{"formula": "Sn2Sb2Se5", "sg": "P-3m1", "xc": "r2SCAN+rVV10", "4p orbital population per Se atom (occupied states)": 4.5, "DOS-weighted average of E − E_VBM over occupied Se 4p states [eV]": -3.25}
{"formula": "Nb2OsB2", "sg": "P4/mnc", "xc": "r2SCAN", "4d orbital population per Nb atom (occupied states)": 4.1, "centre of gravity of the occupied Nb 4d states with respect to the Fermi energy [eV]": -3.67, "5d orbital population per Os atom (occupied states)": 6.8, "centre of gravity of the occupied Os 5d states with respect to the Fermi energy [eV]": -3.69, "2p orbital population per B atom (occupied states)": 2.5, "centre of gravity of the occupied B 2p states with respect to the Fermi energy [eV]": -4.31}
{"formula": "indium(I) chloride (InCl)", "sg": "Cmcm", "xc": "r2SCAN+rVV10", "5s orbital population per In atom (occupied states)": 1.7, "DOS-weighted average of E − E_VBM over occupied In 5s states [eV]": -3.43, "5p orbital population per In atom (occupied states)": 1.0, "3p orbital population per Cl atom (occupied states)": 5.4, "DOS-weighted average of E − E_VBM over occupied Cl 3p states [eV]": -4.05}
{"formula": "Ni2PdB", "sg": "Cmcm", "xc": "r2SCAN", "3d orbital population per Ni atom (occupied states)": 8.8, "centre of gravity of the occupied Ni 3d states with respect to the Fermi energy [eV]": -1.97, "4d orbital population per Pd atom (occupied states)": 9.2, "centre of gravity of the occupied Pd 4d states with respect to the Fermi energy [eV]": -3.51, "2p orbital population per B atom (occupied states)": 2.7, "centre of gravity of the occupied B 2p states with respect to the Fermi energy [eV]": -4.80}
{"formula": "Sc11Mg9Rh4", "sg": "Cmmm", "xc": "r2SCAN", "3d orbital population per Sc atom (occupied states)": 2.0, "centre of gravity of the occupied Sc 3d states with respect to the Fermi energy [eV]": -1.42, "4d orbital population per Rh atom (occupied states)": 8.5, "centre of gravity of the occupied Rh 4d states with respect to the Fermi energy [eV]": -2.69}
{"formula": "Sc8Ge3Te4Se", "sg": "R-3m", "xc": "r2SCAN", "5s orbital population per Te atom (occupied states)": 1.7, "centre of gravity of the occupied Te 5s states with respect to the Fermi energy [eV]": -12.33, "5p orbital population per Te atom (occupied states)": 4.7, "centre of gravity of the occupied Te 5p states with respect to the Fermi energy [eV]": -3.94, "4p orbital population per Se atom (occupied states)": 4.8, "centre of gravity of the occupied Se 4p states with respect to the Fermi energy [eV]": -4.90}
{"formula": "Sc8IrGa3", "sg": "P6_3mc", "xc": "r2SCAN", "3d orbital population per Sc atom (occupied states)": 1.8, "centre of gravity of the occupied Sc 3d states with respect to the Fermi energy [eV]": -1.53, "5d orbital population per Ir atom (occupied states)": 8.0, "centre of gravity of the occupied Ir 5d states with respect to the Fermi energy [eV]": -2.99, "4s orbital population per Ga atom (occupied states)": 1.3, "centre of gravity of the occupied Ga 4s states with respect to the Fermi energy [eV]": -6.46}
{"formula": "La2Rh3Ga5", "sg": "Ibam", "xc": "r2SCAN", "5d orbital population per La atom (occupied states)": 2.1, "centre of gravity of the occupied La 5d states with respect to the Fermi energy [eV]": -2.48, "4f orbital population per La atom (occupied states)": 0.2, "centre of gravity of the occupied La 4f states with respect to the Fermi energy [eV]": -1.68, "4d orbital population per Rh atom (occupied states)": 8.3, "centre of gravity of the occupied Rh 4d states with respect to the Fermi energy [eV]": -2.38}
{"formula": "Sr2Ag4InBi3", "sg": "P-4m2", "xc": "r2SCAN+rVV10", "6s orbital population per Bi atom (occupied states)": 1.8, "centre of gravity of the occupied Bi 6s states with respect to the Fermi energy [eV]": -11.19, "6p orbital population per Bi atom (occupied states)": 4.1, "centre of gravity of the occupied Bi 6p states with respect to the Fermi energy [eV]": -2.69}
{"formula": "LaCu2ZnAl", "sg": "I-4m2", "xc": "r2SCAN", "3d orbital population per Zn atom (occupied states)": 9.9, "centre of gravity of the occupied Zn 3d states with respect to the Fermi energy [eV]": -7.29, "3p orbital population per Al atom (occupied states)": 2.7, "centre of gravity of the occupied Al 3p states with respect to the Fermi energy [eV]": -2.59}
{"formula": "catangasite (CTGS)", "xc": "r2SCAN", "3p orbital population per Si atom (occupied states)": 0.9, "DOS-weighted average of E − E_VBM over occupied Si 3p states [eV]": -3.50, "2p orbital population per O atom (occupied states)": 5.1, "DOS-weighted average of E − E_VBM over occupied O 2p states [eV]": -1.97}
{"formula": "BaFe(AsO4)2", "sg": "C2", "xc": "r2SCAN+U", "4p orbital population per As atom (occupied states)": 1.2, "DOS-weighted average of E − E_VBM over occupied As 4p states [eV]": -4.38, "2p orbital population per O atom (occupied states)": 5.0, "DOS-weighted average of E − E_VBM over occupied O 2p states [eV]": -2.27}
{"formula": "AgScGeS3", "sg": "Cmcm", "xc": "r2SCAN", "3p orbital population per S atom (occupied states)": 4.7, "DOS-weighted average of E − E_VBM over occupied S 3p states [eV]": -2.69}
{"formula": "Na2TiCl6", "sg": "R-3", "xc": "r2SCAN+rVV10", "3d orbital population per Ti atom (occupied states)": 2.4, "3p orbital population per Cl atom (occupied states)": 5.5, "DOS-weighted average of E − E_VBM over occupied Cl 3p states [eV]": -1.48}
{"formula": "BiHgBr5", "sg": "C2/c", "xc": "r2SCAN+rVV10", "6s orbital population per Bi atom (occupied states)": 2.0, "DOS-weighted average of E − E_VBM over occupied Bi 6s states [eV]": -9.69, "6p orbital population per Bi atom (occupied states)": 2.0, "5d orbital population per Hg atom (occupied states)": 10, "DOS-weighted average of E − E_VBM over occupied Hg 5d states [eV]": -5.91, "4p orbital population per Br atom (occupied states)": 5.4}
{"formula": "TmScO2Te", "sg": "P21/m", "xc": "r2SCAN", "5s orbital population per Te atom (occupied states)": 1.7, "DOS-weighted average of E − E_VBM over occupied Te 5s states [eV]": -10.82, "5p orbital population per Te atom (occupied states)": 4.8, "DOS-weighted average of E − E_VBM over occupied Te 5p states [eV]": -2.23}